| crystal | symmetry | system | functional | remark | result |
|---|---|---|---|---|---|
| Ge2 Sn1 | P-3m1 | +1% biaxial strain in the (0001) plane | r²SCAN+SOC | - | electronic DOS in a window of about ±0.2 eV centered on the Fermi energy 0.037 states/eV per atom; strain energy per atom 2.232 meV/atom; avg. in-plane stress (+ = tension) 1.315 GPa |
| B2 In1 N3 | P3m1 | - | PBEsol | without LO-TO splitting | highest-frequency Γ mode without LO–TO splitting 1241 1/cm |
| In1 Li1 Se1 Sn1 Te3 | P1 | - | PBEsol | doubtful | ε_∞ (isotropic average) 10.23; directionally averaged long-wavelength refractive index 3.198 |
| Bi2 Ca1 Ga2 O7 | R32 | - | SevenNet-l3i5 (machine-learned potential) | without LO-TO splitting | highest-frequency Γ mode without LO–TO splitting 743 1/cm |